DFT results

TS geometry for migration of atomic fluorine into the CoAl(110) surface terminated by both Al and Co, 1.5 F atoms per nm², between the lowest-energy surface and subsurface (depth ≤ 2.15 Å) sites by rev-vdW-DF2 -> vibrational frequency of F in the fixed host (lower of two modes across the path) 301 cm⁻¹, vibrational frequency of F in the fixed host (higher of two modes across the path) 345 cm⁻¹
TS geometry for migration of atomic fluorine into the NiAl(110) surface terminated by both Al and Ni, fluorine coverage 1.4 nm⁻², connecting the most favorable sites at most 2.15 Å and 2.15–4.3 Å beneath the surface by rev-vdW-DF2 -> vibrational frequency of F in the fixed host (lower of two modes across the path) 374 cm⁻¹, vibrational frequency of F in the fixed host (higher of two modes across the path) 411 cm⁻¹
subsurface fluorine occupying an interstitial position in Al-terminated theta-CuAl2(001), adsorbate density 9.6 F nm⁻² (7/cell), lowest-energy position of the weakest-bound atom for depths from 2.15 to 5 Å, remaining adsorbates on the surface by rev-vdW-DF2 (remark: the layer reconstructs the surface, and other reconstructions may be lower) -> vibrational frequency of F in the fixed host (lowest of three modes) 166 cm⁻¹, vibrational frequency of F in the fixed host (middle of three modes) 189 cm⁻¹, vibrational frequency of F in the fixed host (highest of three modes) 406 cm⁻¹
subsurface interstitial F under the Al-terminated γ-TiAl(110) surface, indices of the four-atom cell, 1.5 F atoms/nm², most stable site 2.15 to 5 Å deep by rev-vdW-DF2 -> vibrational frequency of F in the fixed host (lowest of three modes) 294 cm⁻¹, vibrational frequency of F in the fixed host (middle of three modes) 330 cm⁻¹, vibrational frequency of F in the fixed host (highest of three modes) 403 cm⁻¹
F absorbed interstitially just beneath the NiSi(111) surface with Ni/Si termination, axes b < a < c, the most weakly bound atom of an adsorbed layer of 5.2 F atoms/nm² (4 per cell), with the others left on the surface, most stable site up to 2.15 Å deep by rev-vdW-DF2 (remark: metastable, as a structure with another adatom moved lies lower) -> vibrational frequency of F in the fixed host (lowest of three modes) 206 cm⁻¹, vibrational frequency of F in the fixed host (middle of three modes) 297 cm⁻¹, vibrational frequency of F in the fixed host (highest of three modes) 452 cm⁻¹
F adsorbed on Al/Sc-terminated Al3Sc(111), most favorable site of the most weakly adsorbed atom at a surface coverage of 4.6 F atoms per nm² (4 per supercell), the rest left on the surface by rev-vdW-DF2 -> vibrational frequency of F in the fixed host (lowest of three modes) 158 cm⁻¹, vibrational frequency of F in the fixed host (middle of three modes) 275 cm⁻¹, vibrational frequency of F in the fixed host (highest of three modes) 390 cm⁻¹
transition state for diffusion of F into the Si-terminated C54-TiSi2(111) surface, axes a < b < c, 1.5 F atoms/nm², between its most stable site up to 2.15 Å deep and that 2.15 to 4.3 Å deep by rev-vdW-DF2 (remark: the clean surface is partly reconstructed) -> vibrational frequency of F in the fixed host (lower of two modes across the path) 216 cm⁻¹, vibrational frequency of F in the fixed host (higher of two modes across the path) 492 cm⁻¹
atomic F on the Pd(100) surface, 1.6 F atoms/nm², most stable site by rev-vdW-DF2 -> vibrational frequency of F in the fixed host (lowest of three modes) 57 cm⁻¹, vibrational frequency of F in the fixed host (middle of three modes) 216 cm⁻¹, vibrational frequency of F in the fixed host (highest of three modes) 331 cm⁻¹
transition state for diffusion of F into the Si-terminated tetragonal MoSi2(112) surface, 1.2 F atoms per nm², between the lowest-energy surface and subsurface (depth ≤ 2.15 Å) sites by rev-vdW-DF2 (remark: the saddle leads to a state with a displaced host atom) -> vibrational frequency of F in the fixed host (lower of two modes across the path) 273 cm⁻¹, vibrational frequency of F in the fixed host (higher of two modes across the path) 346 cm⁻¹
added fluorine atom in amorphous Ti35Si22N43, in one cell, at the highest saddle of the easiest endless path, with nearby atoms Si 1.76, Ti 1.98, N 2.30 Å away by r²SCAN (remark: a learned potential made the glass; no mode is imaginary here, as the unstable one also moves the host) -> vibrational frequency of F in the fixed host (lowest of three modes) 163 cm⁻¹, vibrational frequency of F in the fixed host (middle of three modes) 356 cm⁻¹, vibrational frequency of F in the fixed host (highest of three modes) 488 cm⁻¹
added fluorine atom in amorphous Ti42Si8N50, in one simulation cell, at the energetically most favorable site, 2.10, 2.17, 2.17 and 2.46 Å from neighboring Ti atoms by r²SCAN (remark: a most stable site has a host atom moved to another place, and a lower one may have been missed; a learned potential made the glass) -> vibrational frequency of F in the fixed host (lowest of three modes) 221 cm⁻¹, vibrational frequency of F in the fixed host (middle of three modes) 317 cm⁻¹, vibrational frequency of F in the fixed host (highest of three modes) 365 cm⁻¹
an extra F atom in amorphous WN, in one cell, at the highest saddle of the easiest endless path, with nearby atoms W 1.94, N 2.13, W 2.35 Å away by r²SCAN (remark: a learned potential made the glass; no mode is imaginary here, as the unstable one also moves the host) -> vibrational frequency of F in the fixed host (lowest of three modes) 163 cm⁻¹, vibrational frequency of F in the fixed host (middle of three modes) 233 cm⁻¹, vibrational frequency of F in the fixed host (highest of three modes) 636 cm⁻¹
subsurface F_i in W(110), adsorbate density 5.3 F nm⁻² (3/cell), lowest-energy subsurface position of the weakest-bound atom for depths down to 2.15 Å, remaining adsorbates on the surface by rev-vdW-DF2 -> vibrational frequency of F in the fixed host (lowest of three modes) 168 cm⁻¹, vibrational frequency of F in the fixed host (middle of three modes) 310 cm⁻¹, vibrational frequency of F in the fixed host (highest of three modes) 483 cm⁻¹
added fluorine atom in amorphous Ta36Si14N50, in one cell, at the most stable site, with nearby atoms Si 1.70, Ta 2.20, N 2.45 Å away by r²SCAN (remark: a learned potential made the glass) -> vibrational frequency of F in the fixed host (lowest of three modes) 211 cm⁻¹, vibrational frequency of F in the fixed host (middle of three modes) 340 cm⁻¹, vibrational frequency of F in the fixed host (highest of three modes) 552 cm⁻¹
F(ads) on the Si-terminated (111) face of CoSi2, most favorable site of the most weakly adsorbed atom at a surface coverage of 4.0 F atoms per nm² (2 per supercell), the rest left on the surface by rev-vdW-DF2 -> vibrational frequency of F in the fixed host (lowest of three modes) 67 cm⁻¹, vibrational frequency of F in the fixed host (middle of three modes) 91 cm⁻¹, vibrational frequency of F in the fixed host (highest of three modes) 618 cm⁻¹
subsurface interstitial F under the Al(111) surface, 2.0 F atoms/nm², most stable site up to 2.15 Å deep by rev-vdW-DF2 -> vibrational frequency of F in the fixed host (lowest of three modes) 157 cm⁻¹, vibrational frequency of F in the fixed host (middle of three modes) 169 cm⁻¹, vibrational frequency of F in the fixed host (highest of three modes) 177 cm⁻¹